Simulation summary

formula	symmetry	case	functional	remark	mean outward NN displacement Δr around the defect [Å]	maximum change in position of a host atom [Å]
Sn2S3Se	#8	neutral vacant selenium site (Va_Se) (site 2 of 2), 24-atom cell	r2SCAN+D3(BJ)	-	0.008	0.667
W2NiCuAl4	#123	neutral vacant nickel site (Va_Ni), 32-atom cell	GGA-PBEsol	-	0.000	0.008
GeSi3	#25	neutral vacant silicon site (Va_Si) (site 3 of 3), under +1% of biaxial strain in the (100) plane ({110} on the underlying cubic axes), 32-atom cell	GGA-PBEsol	-	-0.183	0.364
Hf3ZrSe8	#10	neutral vacant selenium site (Va_Se) (site 4 of 4), 24-atom cell	PBE+D3(BJ)	-	0.058	0.061
CeLaSb2Te2	#99	neutral vacant tellurium site (Va_Te) (next to 4 Ce and 1 La), 24-atom cell	GGA-PBEsol	-	0.088	0.091
B20 AlPt	#198	neutral aluminum antisite on the platinum site (Al_Pt), 32-atom cell	r²SCAN	-	0.124	0.144
ScGaN2	#156	neutral vacant scandium site (Va_Sc), 36-atom cell	r²SCAN	-	0.053	0.230
rutile-type ruthenium dioxide	-	neutral vacant ruthenium site (Va_Ru), 24-atom cell	GGA-PBE	-	0.195	0.235
Al8Se7S	#8	neutral sulfur antisite on the selenium site (S_Se) (site 1 of 7), 32-atom cell	PBE+D3(BJ)	-	-0.045	0.046
AuGaO2	#194	neutral gallium antisite on the gold site (Ga_Au), 32-atom cell	GGA-PBE	-	0.042	0.042
In4N2PSb	#1	neutral vacant phosphorus site (Va_P), 32-atom cell	r²SCAN	-	-0.285	0.650
In4AsSb3	#115	neutral indium antisite on the antimony site (In_Sb) (site 1 of 2), 32-atom cell	GGA-PBE	-	0.021	0.090
Ga6P2AsSb3	Pm	neutral Ga vacancy (site 1 of 6), 24-atom cell	GGA-PBEsol	-	-0.312	0.439
RuNiAl2	#123	neutral vacant aluminum site (Va_Al), 32-atom cell	GGA-PBEsol	-	-0.021	0.056
Co3NiSi8	Cmmm	neutral Si vacancy (next to 2 Co and 2 Ni), 24-atom cell	GGA-PBEsol	-	0.009	0.033
NbMoSe4	#187	neutral vacant niobium site (Va_Nb), 24-atom cell	PBE+D3(BJ)	-	0.005	0.068
HfZrGe2O8	I-4	neutral Ge vacancy (site 2 of 2), 24-atom cell	GGA-PBE	-	0.190	0.203
MgZn5O6	#8	neutral vacant oxygen site (Va_O) (site 6 of 6), 36-atom cell	r²SCAN	-	-0.135	0.223
Si2GeSn	#187	neutral vacant tin site (Va_Sn), 32-atom cell	GGA-PBEsol	-	-0.588	0.689
C15 NaAu2	-	neutral sodium antisite on the gold site (Na_Au), 24-atom cell	GGA-PBE	-	0.018	0.093
MnPd4Zn	P21/m	neutral Mn-on-Pd antisite (next to 2 Mn, 8 Pd and 3 Zn), 24-atom cell	GGA-PBE	not the ground state	-0.006	0.150
SnGeO4	Cmmm	neutral Ge vacancy, 24-atom cell	LDA	-	0.133	0.232
zinc oxide (ZnO)	#71	neutral vacant zinc site (Va_Zn), under -1% of biaxial strain in the (110) plane, 32-atom cell	GGA-PBE	-	0.153	0.156
rubidium tungstate (Rb2WO4)	#2	neutral vacant oxygen site (Va_O) (site 1 of 3), 28-atom cell	GGA-PBEsol	-	0.283	0.347